Simulation summary

Compound	Space group	Case	Theory	Remark	Result
Sc2Ag2Cu2MgIn	P-4m2	-	PET-MAD-S 1.6 (machine-learned potential)	-	lowest optical-branch frequency at the BZ center (negative for an imaginary mode) 25.75 cm-1
CaLaPd2Pb2	P-3m1	-	MACE-MPA-0 (machine-learned potential)	-	lowest optical-branch frequency at the BZ center (negative for an imaginary mode) -33.00 cm-1
V5CrFe4	P4/mmm	-	rVV10	doubtful	lowest optical-branch frequency at the BZ center (negative for an imaginary mode) 72.07 cm-1
Pd4AgGa	Cmmm	-	DFT-PBEsol	-	lowest optical-branch frequency at the BZ center (negative for an imaginary mode) 107.9 cm-1
ordered Lu2In0.5Ga0.5N	P-6m2	-	PET-OMat-S (machine-learned potential)	-	lowest optical-branch frequency at the BZ center (negative for an imaginary mode) 39.78 cm-1
MnFePdNi9	P4mm	-	PET-OMat-S (machine-learned potential)	-	lowest optical-branch frequency at the BZ center (negative for an imaginary mode) 102.2 cm-1
SrPdO3	P63/mmc	-	DFT-PBEsol	-	lowest optical-branch frequency at the BZ center (negative for an imaginary mode) -75.41 cm-1; average ε_∞ 5.996; long-wavelength index of refraction (isotropic average) 2.449
Fe2PtAl3	P4/mmm	-	SOGGA	-	lowest optical-branch frequency at the BZ center (negative for an imaginary mode) 114.1 cm-1
Sn3SeTe2	P-3m1	under uniaxial strain of +1% in the [0001] direction, other dimensions fixed	DFT-r2SCAN	-	lowest optical-branch frequency at the BZ center (negative for an imaginary mode) -63.93 cm-1
LaAgO3	Ama2	-	DFT-PBEsol	-	lowest optical-branch frequency at the BZ center (negative for an imaginary mode) 99.92 cm-1
CdGeO3	R-3c	-	SevenNet-l3i5 (machine-learned potential)	-	lowest optical-branch frequency at the BZ center (negative for an imaginary mode) 18.88 cm-1
Gd3Si7	Cmmm	-	MACE-MPA-0 (machine-learned potential)	-	lowest optical-branch frequency at the BZ center (negative for an imaginary mode) -168.5 cm-1
PbGe4Se3Te2	I4mm	-	MACE-MPA-0 (machine-learned potential)	-	lowest optical-branch frequency at the BZ center (negative for an imaginary mode) -85.28 cm-1
C20H20S2	P-1	-	PET-MAD-S 1.6+D3(BJ) (machine-learned potential)	-	lowest optical-branch frequency at the BZ center (negative for an imaginary mode) 40.67 cm-1
LuInOSe2	P4/nmm	-	MACE-MPA-0 (machine-learned potential)	-	lowest optical-branch frequency at the BZ center (negative for an imaginary mode) 24.98 cm-1
Mn4CuAgGa2	Pm	-	PET-OMat-S (machine-learned potential)	-	lowest optical-branch frequency at the BZ center (negative for an imaginary mode) 83.99 cm-1
Sn2BO3Br	P321	-	DFT-PBEsol	-	lowest optical-branch frequency at the BZ center (negative for an imaginary mode) 67.36 cm-1; average ε_∞ 5.179; long-wavelength index of refraction (isotropic average) 2.276
ErAlB2O6	R-3	-	SevenNet-0 (machine-learned potential)	-	lowest optical-branch frequency at the BZ center (negative for an imaginary mode) 135.1 cm-1
TiNbC	R3m	-	SevenNet-l3i5 (machine-learned potential)	-	lowest optical-branch frequency at the BZ center (negative for an imaginary mode) 155.6 cm-1
NaAgSe	Cmme	-	SevenNet-0 (machine-learned potential)	doubtful: it relaxed to a cell whose proportions differ from the given one's by over 8%	lowest optical-branch frequency at the BZ center (negative for an imaginary mode) 24.48 cm-1
AuScTe2	I-42d	-	SevenNet-l3i5 (machine-learned potential)	-	lowest optical-branch frequency at the BZ center (negative for an imaginary mode) 18.10 cm-1
C10H24N2NiO6	C2	-	r2SCAN+rVV10	-	lowest optical-branch frequency at the BZ center (negative for an imaginary mode) -40.54 cm-1
ordered Hg0.4Zn0.6S0.2Se0.8	R3m	-	PET-MAD-S 1.6 (machine-learned potential)	-	lowest optical-branch frequency at the BZ center (negative for an imaginary mode) 19.14 cm-1
ThFe2Si2	I4/mmm	under uniaxial strain of -3.6% in the [100] direction, other dimensions fixed	DFT-r2SCAN	-	lowest optical-branch frequency at the BZ center (negative for an imaginary mode) 139.6 cm-1
CoIn8	P-62m	-	PET-OMat-S (machine-learned potential)	-	lowest optical-branch frequency at the BZ center (negative for an imaginary mode) 41.37 cm-1
ordered AlP0.875As0.125	Fmm2	-	MACE-MPA-0+D3(BJ) (machine-learned potential)	-	lowest optical-branch frequency at the BZ center (negative for an imaginary mode) 105.3 cm-1
Na2Ta2Se3S	P3m1	-	DFT-r2SCAN	-	lowest optical-branch frequency at the BZ center (negative for an imaginary mode) 37.49 cm-1
IrNiSi	P4/nmm	-	DFT-PBEsol	-	lowest optical-branch frequency at the BZ center (negative for an imaginary mode) 82.77 cm-1
Hg2ZnSSe2	Cmc21	-	PET-MAD-S 1.6 (machine-learned potential)	-	lowest optical-branch frequency at the BZ center (negative for an imaginary mode) 23.78 cm-1
Sr2CdO2I2	C2/m	-	DFT-PBEsol	-	lowest optical-branch frequency at the BZ center (negative for an imaginary mode) 52.44 cm-1; average ε_∞ 4.584; long-wavelength index of refraction (isotropic average) 2.141
Be3Hg3SeTe5	P3m1	-	MACE-MPA-0 (machine-learned potential)	-	lowest optical-branch frequency at the BZ center (negative for an imaginary mode) 14.14 cm-1
KMgAsO4	I-4	-	DFT-HSE06	-	lowest optical-branch frequency at the BZ center (negative for an imaginary mode) 89.63 cm-1